Formula & Space group & Case & Theory & Remark & Result \\
\hline
bare hexagonal La2O3(0001) & - & surface O atom (bonded to 3 La, and to C of the adsorbate; 0.5 Å above the adsorbate-free surface's top heavy atom) beside intact adsorbed acetic acid, coverage 0.83 per nm² & PBEsol ΔSCF on r2SCAN+rVV10 geometries & its lab check passed, but had no case like this; the substrate's O line converged slowly; at best metastable, as a reacted form is lower; a little less sure, as it converged slowly & O 1s binding energy shift relative to the substrate peak 1.93 eV \\
amorphous In-Ga-Zn-O (In:Ga:Zn = 1:1:2) & - & O atom (neighbours Ga at 1.79 Å (which has 4 O), Zn at 1.97 Å (4 O), In at 2.06 Å (5 O); 2.7 Å from the defect) at an O vacancy (charge +2; the missing O was bonded to 2 Ga and 1 Zn; nearest metals Zn at 2.6 Å, Ga at 2.9 Å, Ga at 3.0 Å, Zn at 3.1 Å and Zn at 3.2 Å) & LAK ΔSCF on r2SCAN geometries & not checked against measurements; a learned potential made the glass; includes a lasting rearrangement of the glass; without the cell's charged background, about 0.2 eV higher per unit of positive charge & ΔE$_{B}$(O 1s) with respect to the pristine-film O average 0.90 eV \\
amorphous In-Zn oxide (In:Zn = 1:5) & - & O atom (neighbours Zn at 1.86 Å (which has 3 O), Zn at 1.95 Å (4 O), Zn at 2.14 Å (4 O), In at 2.17 Å (5 O); 2.46 Å from the defect) at an O vacancy (charge +2; the missing O was bonded to 1 In and 3 Zn; nearest metals Zn at 2.0 Å, Zn at 2.2 Å, Zn at 2.5 Å, In at 2.6 Å and In at 3.3 Å) & r2SCAN ΔSCF & not checked against measurements; a learned potential made the glass; without the cell's charged background, about 0.2 eV higher per unit of positive charge & ΔE$_{B}$(O 1s) with respect to the pristine-film O average 0.49 eV \\
amorphous In-Ga-Zn-O (In:Ga:Zn = 1:4:1) & - & O atom (neighbours Ga at 1.81 Å (which has 4 O), Zn at 1.92 Å (4 O), Ga at 1.97 Å (3 O); 3.49 Å from the defect) at an O vacancy with one H 3.1 Å away (charge -1; as H on metal; the missing O was bonded to 3 Ga; the metals nearest to the vacant site are Ga at 1.6 Å, Ga at 2.3 Å, Ga at 2.6 Å, Ga at 3.0 Å and Zn at 3.2 Å) & LAK ΔSCF on r2SCAN geometries & not checked against measurements; a learned potential made the glass; it may ionize in a larger cell; metals trap two of the electrons, and in HSE06 such forms are almost never as stable as charge +1; includes a lasting rearrangement of the glass; without the cell's charged background, about 0.2 eV higher per unit of positive charge & ΔE$_{B}$(O 1s) with respect to the pristine-film O average -0.34 eV \\
SiO$_{2}$ on the polar planes of GaN & - & O atom (bonded to 1 Si at 1.59 Å and 1 Ga at 1.79 Å with an angle of 129°; 3.7 Å from the defect's centre; 0.9 Å into the amorphous SiO2 from the interface at the Ga face (0001) of GaN) at an N vacancy with added F (charge 0; 0.2 Å into the GaN from the interface at the Ga face (0001) of GaN) in a stack & r2SCAN ΔSCF on HSE06 geometries & atoms' shifts narrowly missed their lab check; one small model of the interface & O 1s chemical shift from the average binding energy in the bulk-like region of the amorphous SiO$_{2}$ in the absence of the defect -1.50 eV \\
pristine rhodium (111) substrate & - & O atom (in CO; bonded to C; one of 2 alike) of the adsorbed product of the step Co(C5H5)(CO)* → Co(C5H5)* + CO* (earlier: CoCp(CO)2 dissociates at its bond to CO), coverage 1.01 × 10¹⁴ cm⁻² & r2SCAN ΔSCF on r2SCAN+rVV10 geometries & not checked against measurements; may be in another magnetic state; the product may have lower forms & ΔE$_{B}$(O 1s) + Φ(adsorbate-free surface), relative to gaseous (C5H5)Co(CO)2, O bonded to C -3.49 eV; initial-state part of the O 1s shift (relative to O bonded to C in gaseous CoCp(CO)2, after adding the adsorbate-free surface's work function) -0.33 eV; final-state (screening) part of the O 1s shift (relative to O bonded to C in gaseous CoCp(CO)2, after adding the adsorbate-free surface's work function) -3.16 eV \\
amorphous SiO2 on amorphous InGaZnO4 & - & added O atom (bonded to 2 Ga at 1.91 to 1.92 Å, 1 In at 2.10 Å and 1 Zn at 2.11 Å; 4.4 Å into the amorphous InGaZnO4 from the interface) at interstitial O (charge -2; 4.4 Å into the amorphous InGaZnO4 from the interface) in a stack & HSE06 ΔSCF & atoms' shifts narrowly missed their lab check; one small model of the interface; atoms move off their sites; not converged with the cell's size & O 1s chemical shift from the average binding energy in the bulk-like region of the amorphous InGaZnO$_{4}$ in the absence of the defect -0.64 eV \\
amorphous In-Ga-Zn oxide (In:Ga:Zn = 1:3:2) & - & O atom (neighbours Ga at 1.81 Å (which has 4 O), Zn at 1.93 Å (4 O), Zn at 1.95 Å (4 O); 2.73 Å from the defect) at an O vacancy with one H 3.6 Å away (charge -1; as H on metal; the missing O was bonded to 1 Ga and 3 Zn; the metals nearest to the vacant site are Zn at 1.2 Å, Ga at 1.6 Å, Zn at 2.4 Å, Ga at 3.0 Å and Ga at 3.5 Å) & r2SCAN ΔSCF & not checked against measurements; a learned potential made the glass; metals trap two of the electrons, and in HSE06 such forms are almost never as stable as charge +1; without the cell's charged background, about 0.2 eV higher per unit of positive charge & ΔE$_{B}$(O 1s) with respect to the pristine-film O average -0.73 eV \\
nitrided SiO$_{2}$ on the (0001) and (000-1) faces of 4H-SiC & - & O atom (bonded to 2 Si at 1.59 to 1.60 Å with an angle of 138°; 4.8 Å from the defect's centre; 5.1 Å into the amorphous SiO2 from the interface at the Si face (0001) of 4H-SiC) at an O vacancy (charge 0; 2.3 Å into the amorphous SiO2 from the interface at the C face (000-1) of 4H-SiC) in a stack & PBEsol ΔSCF on HSE06 geometries & atoms' shifts narrowly missed their lab check; one small model of the interface & O 1s chemical shift relative to the same atom in the absence of the defect -0.01 eV; O 1s core-level shift in the initial-state approximation, with respect to the same atom in the absence of the defect 0.02 eV; ΔE$_{B}$^final(O 1s), screening term only, vs. the same atom without the defect -0.03 eV \\
SiO$_{2}$ on Si$_{0.75}$Ge$_{0.25}$(001) biaxially strained to the Si lattice constant & - & O atom (bonded to 2 Si at 1.57 to 1.75 Å with an angle of 136°; 2.3 Å from the defect's centre; 3.1 Å into the amorphous SiO2 from the interface) at interstitial H (charge -1; 4.5 Å into the amorphous SiO2 from the interface) in a stack & PBEsol ΔSCF on HSE06 geometries & atoms' shifts narrowly missed their lab check; one small model of the interface; the alloy is an ordered stand-in & O 1s chemical shift relative to the same atom in the absence of the defect -2.54 eV; O 1s core-level shift in the initial-state approximation, with respect to the same atom in the absence of the defect -2.22 eV; ΔE$_{B}$^final(O 1s), screening term only, vs. the same atom without the defect -0.32 eV \\
a-Ga-Zn-O (cation ratio Ga:Zn = 1:5) & - & O atom (neighbours Zn at 1.87 Å (which has 3 O), Zn at 1.89 Å (4 O), Zn at 1.89 Å (4 O), Zn at 2.20 Å (5 O); 3.66 Å from the defect) at an O vacancy (charge +2; the missing O was bonded to 4 Zn; nearest metals Zn at 2.3 Å, Zn at 2.4 Å, Zn at 2.6 Å, Zn at 3.3 Å and Zn at 3.4 Å) & LAK ΔSCF on r2SCAN geometries & not checked against measurements; a learned potential made the glass; without the cell's charged background, about 0.2 eV higher per unit of positive charge & ΔE$_{B}$(O 1s) with respect to the pristine-film O average 0.57 eV \\
amorphous In-Ga-Zn-O (In:Ga:Zn = 3:1:1) & - & O atom (neighbours Ga at 1.93 Å (which has 5 O), In at 2.07 Å (6 O), In at 2.19 Å (6 O)), quenched, defect-free, sample ID 7 & LAK ΔSCF on r2SCAN geometries & not checked against measurements; a learned potential made the glass & ΔE$_{B}$(O 1s) with respect to the pristine-film O average -0.72 eV \\
amorphous In-Ga-Zn-O (In:Ga:Zn = 10:1:1) & - & O atom (neighbours Ga at 1.85 Å (which has 4 O), Zn at 1.99 Å (4 O), In at 2.17 Å (6 O), In at 2.43 Å (4 O); 3.06 Å from the defect) at an O vacancy holding two H (charge 0; as two H on metals; the missing O was bonded to 3 In and 1 Ga; nearest metals Ga at 1.8 Å, In at 2.3 Å, In at 2.4 Å, In at 2.5 Å and In at 3.6 Å) & LAK ΔSCF on r2SCAN geometries & not checked against measurements; a learned potential made the glass; includes a lasting rearrangement of the glass & ΔE$_{B}$(O 1s) with respect to the pristine-film O average 0.22 eV \\
(10$\bar{1}$0) surface of GaN with one NH$_{2}$ group bound to each outermost gallium atom and one hydrogen atom to each outermost nitrogen atom & - & O atom (bonded to N and Ga of the surface; accepting an H bond from N) of reacted atomic O (turned into H2NO (with NH2 from the slab, on Ga)), coverage 1.01 × 10¹⁴ cm⁻² & r2SCAN ΔSCF on r2SCAN+rVV10 geometries & not checked against measurements; other products may be lower & O 1s CLS relative to O coordinated to 2 H in an isolated H$_{2}$O molecule -4.17 eV; initial-state contribution to the oxygen 1s chemical shift from oxygen with 2 bonded hydrogen neighbours in H$_{2}$O vapour -0.51 eV; O 1s final-state shift (screening part only) vs. O bonded to 2 H in H$_{2}$O(g) -3.66 eV \\
amorphous In-Ga-Zn-O (In:Ga:Zn = 5:1:6) & - & O atom (neighbours In at 2.16 Å (which has 5 O), In at 2.16 Å (5 O), In at 2.26 Å (5 O), In at 2.27 Å (6 O); 2.71 Å from the defect) at an O vacancy (charge +2; the missing O was bonded to 3 In; nearest metals In at 2.1 Å, In at 2.3 Å, In at 2.4 Å, In at 3.0 Å and In at 3.2 Å) & LAK ΔSCF on r2SCAN geometries & not checked against measurements; a learned potential made the glass; without the cell's charged background, about 0.2 eV higher per unit of positive charge & ΔE$_{B}$(O 1s) with respect to the pristine-film O average 0.31 eV \\
a-Al$_{2}$O$_{3}$-coated a-InGaZn$_{4}$O$_{7}$ & - & O atom (bonded to 1 Al at 1.91 Å, 1 Zn at 2.05 Å and 2 In at 2.17 to 2.28 Å; 2.5 Å from the defect's centre; 0.5 Å into the amorphous InGaZn4O7 from the interface) at interstitial O (charge -2; 0.6 Å into the amorphous Al2O3 from the interface) in a stack & PBEsol ΔSCF on HSE06 geometries & atoms' shifts narrowly missed their lab check; one small model of the interface; includes a wider rearrangement of the stack & O 1s chemical shift relative to the same atom in the absence of the defect -0.50 eV; O 1s core-level shift in the initial-state approximation, with respect to the same atom in the absence of the defect -0.39 eV; ΔE$_{B}$^final(O 1s), screening term only, vs. the same atom without the defect -0.11 eV \\
tetragonal SrTiO$_{3}$ & - & Pd$_{Ti}$ defect, charge 0, atom: O with 1 Ti at 1.94 Å, 1 Pd at 1.98 Å and 4 Sr at 2.65 to 2.86 Å, 2.0 Å from the defect & PBEsol ΔSCF on r2SCAN geometries & such values missed their lab check & O 1s binding energy shift with respect to the corresponding site in the pristine bulk 0.34 eV; O 1s BE shift referenced to the mean over O sites in the pristine host 0.33 eV \\
α-Al2O3 & R-3c & Si on Al's site next to Y on Al's site, charge +1, atom: O with 1 Si at 1.86 Å, 2 Al at 1.86 to 1.93 Å and 1 Y at 2.34 Å, 1.9 Å from the defect & PBEsol ΔSCF on r2SCAN geometries & such values missed their lab check & E$_{B}$(O 1s) − E$_{B}$(O 1s, perfect crystal) 0.46 eV \\
a-Al$_{2}$O$_{3}$ between two Mo(110) contacts (6.2 extra O/nm²) & - & O atom (bonded to 1 Al at 1.76 Å and 2 Mo at 2.06 to 2.10 Å; 3.6 Å from the defect's centre; 1.9 Å into the amorphous Al2O3 from the electrode's outer plane) at interstitial C (in the electrode's outer plane) in a stack & PBEsol ΔSCF on r2SCAN geometries & atoms' shifts narrowly missed their lab check; one small model of the interface; the stack has a lower, rebuilt form; includes a wider rearrangement of the stack & O 1s chemical shift relative to the same atom in the absence of the defect -0.64 eV; O 1s core-level shift in the initial-state approximation, with respect to the same atom in the absence of the defect -0.92 eV; ΔE$_{B}$^final(O 1s), screening term only, vs. the same atom without the defect 0.28 eV \\
a-In-Ga-O (cation ratio In:Ga = 1:5) & - & O atom (of a hydroxyl; neighbours Ga at 2.10 Å (which has 6 O), In at 2.13 Å (6 O), In at 2.33 Å (5 O); H at 0.980 Å; 0.98 Å from the defect) at interstitial H (charge +1; as a hydroxyl; nearest metals Ga at 2.3 Å, In at 2.4 Å, Ga at 2.5 Å, In at 2.7 Å and Ga at 2.8 Å) & HSE06 ΔSCF on r2SCAN geometries & a learned potential made the glass; without the cell's charged background, about 0.2 eV higher per unit of positive charge & ΔE$_{B}$(O 1s) with respect to the pristine-film O average 1.27 eV \\
ordered Hf$_{0.5}$Zr$_{0.5}$O$_{2}$ & Pc, no. 7 & Al$_{Hf}$-La$_{Hf}$ pair, polar orthorhombic phase, Hf and Zr in alternate (001) planes, charge -2, atom: O with 2 Zr at 2.02 to 2.19 Å and 1 Hf at 2.05 Å, 2.9 Å from the defect & HSE06 ΔSCF on r2SCAN geometries & such values missed their lab check & O 1s binding energy shift with respect to the corresponding site in the pristine bulk -1.12 eV; O 1s BE shift referenced to the mean over O sites in the pristine host -0.87 eV \\
a-Ga-Zn-O (cation ratio Ga:Zn = 1:2) & - & O atom (neighbours Zn at 1.94 Å (which has 5 O), Ga at 1.96 Å (3 O), Zn at 2.02 Å (4 O), Zn at 2.13 Å (4 O); 2.02 Å from the defect) at an O vacancy holding one H (charge -1; as H on metal; the missing O was bonded to 1 Ga and 2 Zn; nearest metals Zn at 1.3 Å, Zn at 2.0 Å, Ga at 2.7 Å, Ga at 3.2 Å and Ga at 3.4 Å) & HSE06 ΔSCF on r2SCAN geometries & not checked against measurements; a learned potential made the glass; metals trap two of the electrons, and in HSE06 such forms are almost never as stable as charge +1; without the cell's charged background, about 0.2 eV higher per unit of positive charge & ΔE$_{B}$(O 1s) with respect to the pristine-film O average -0.62 eV \\
amorphous In-Ga-Zn-O (In:Ga:Zn = 1:2:1) & - & O atom (neighbours Ga at 1.86 Å (which has 4 O), Zn at 1.96 Å (4 O), Ga at 2.02 Å (5 O), In at 2.46 Å (5 O); 2.75 Å from the defect) at an O vacancy holding one H (charge -1; as H on metal; the missing O was bonded to 1 In and 2 Ga; nearest metals Ga at 1.9 Å, In at 2.0 Å, Ga at 2.5 Å, Zn at 2.7 Å and In at 3.1 Å) & LAK ΔSCF on r2SCAN geometries & not checked against measurements; a learned potential made the glass; metals trap two of the electrons, and in HSE06 such forms are almost never as stable as charge +1; includes a lasting rearrangement of the glass; without the cell's charged background, about 0.2 eV higher per unit of positive charge & ΔE$_{B}$(O 1s) with respect to the pristine-film O average 0.06 eV \\
Hf$_{0.5}$Zr$_{0.5}$O$_{2}$/SiO$_{2}$ on a (001)-oriented silicon substrate & - & O atom (bonded to 3 Zr at 2.04 to 2.48 Å; 2.4 Å from the defect's centre; 3.7 Å into the amorphous Hf0.5Zr0.5O2 from the SiO2/Hf0.5Zr0.5O2 interface nearest the channel's lower face) at an O vacancy (charge 0; 2.8 Å into the amorphous Hf0.5Zr0.5O2 from the SiO2/Hf0.5Zr0.5O2 interface nearest the channel's lower face) in a stack & HSE06 ΔSCF & atoms' shifts narrowly missed their lab check; one small model of the interface; includes this model's interface dipole & O 1s binding energy shift with respect to the average peak position within the amorphous SiO$_{2}$ on top of the channel without the defect -1.71 eV \\
amorphous In-Ga-Zn-O (In:Ga:Zn = 2:1:2) & - & O atom (neighbours Ga at 1.89 Å (which has 4 O), Ga at 1.90 Å (5 O), In at 2.33 Å (6 O), In at 2.48 Å (6 O)), quenched, defect-free, sample ID 7 & r2SCAN ΔSCF & not checked against measurements; a learned potential made the glass & ΔE$_{B}$(O 1s) with respect to the pristine-film O average 0.78 eV \\
cubic Y2O3 & Ia-3 & Al on Y's site next to interstitial O, charge -2, on the Y site with 6 O at 2.25 to 2.33 Å, atom: O with 1 Al at 1.75 Å and 3 Y at 2.21 to 2.22 Å, part of the defect & r2SCAN ΔSCF & such values missed their lab check & E$_{B}$(O 1s) − E$_{B}$(O 1s, perfect crystal) -0.69 eV; initial-state contribution to the O 1s core-level shift relative to the perfect crystal -1.18 eV; screening contribution to the O 1s binding-energy shift with respect to the pristine crystal 0.49 eV \\
Al$_{2}$O$_{3}$ on the cation-terminated In$_{0.5}$Ga$_{0.5}$As(001) surface & - & O atom (bonded to 2 Al at 1.71 to 2.11 Å and 1 Ga at 1.85 Å; 1.5 Å from the defect's centre; 0.9 Å into the amorphous Al2O3 from the interface) at an O vacancy (charge +2; at the interface) in a stack & r2SCAN ΔSCF on HSE06 geometries & atoms' shifts narrowly missed their lab check; one small model of the interface; the alloy is an ordered stand-in & O 1s chemical shift from the average binding energy in the bulk-like region of the amorphous Al$_{2}$O$_{3}$ in the absence of the defect -0.53 eV \\
a-HfO$_{2}$-coated a-SiO$_{2}$ & - & O atom (bonded to 1 H at 0.97 Å and 2 Hf at 2.13 to 2.23 Å; bonded to the added H; 2.2 Å into the amorphous HfO2 from the interface) at interstitial H (charge +1; 1.3 Å into the amorphous HfO2 from the interface) in a stack & r2SCAN ΔSCF on HSE06 geometries & atoms' shifts narrowly missed their lab check; one small model of the interface; includes a wider rearrangement of the stack & O 1s chemical shift relative to the same atom in the absence of the defect 2.12 eV \\
amorphous SiO2 between Ru(0001) electrodes with 1.1 more O per nm² & - & O atom (bonded to 1 Si at 1.60 Å and 1 Ti at 1.82 Å with an angle of 155°; bonded to the added Ti; 3.8 Å into the amorphous SiO2 from the electrode's outer plane) at Ti on Si's site (2.6 Å into the amorphous SiO2 from the electrode's outer plane) in a stack & r2SCAN ΔSCF & atoms' shifts narrowly missed their lab check; one small model of the interface & O 1s chemical shift relative to the same atom in the absence of the defect -1.35 eV \\
a-ZrO$_{2}$-coated a-Al$_{2}$O$_{3}$ & - & O atom (bonded to 3 Al at 1.77 to 1.83 Å; 1.9 Å from the defect's centre; 3.2 Å into the amorphous Al2O3 from the interface) at an O vacancy (charge +2; 4.2 Å into the amorphous Al2O3 from the interface) in a stack & PBEsol ΔSCF on HSE06 geometries & atoms' shifts narrowly missed their lab check; one small model of the interface; includes a wider rearrangement of the stack & O 1s chemical shift relative to the same atom in the absence of the defect 0.41 eV; O 1s core-level shift in the initial-state approximation, with respect to the same atom in the absence of the defect 0.43 eV; ΔE$_{B}$^final(O 1s), screening term only, vs. the same atom without the defect -0.02 eV \\
amorphous Al2O3 on amorphous SiO2 & - & O atom (bonded to 3 Al at 1.83 to 1.86 Å; 2.4 Å from the defect's centre; 4.7 Å into the amorphous Al2O3 from the interface) at an O vacancy (charge 0; 3.7 Å into the amorphous Al2O3 from the interface) in a stack & PBEsol ΔSCF on HSE06 geometries & atoms' shifts narrowly missed their lab check; one small model of the interface & O 1s chemical shift relative to the same atom in the absence of the defect 0.13 eV; O 1s core-level shift in the initial-state approximation, with respect to the same atom in the absence of the defect 0.30 eV; ΔE$_{B}$^final(O 1s), screening term only, vs. the same atom without the defect -0.17 eV \\
amorphous In-Ga-Zn-O (In:Ga:Zn = 1:1:4) & - & O atom (neighbours Ga at 1.85 Å (which has 4 O), Zn at 1.91 Å (4 O), In at 2.11 Å (5 O)), quenched, defect-free, sample ID 5 & HSE06 ΔSCF on r2SCAN geometries & not checked against measurements; a learned potential made the glass & ΔE$_{B}$(O 1s) with respect to the pristine-film O average -0.41 eV \\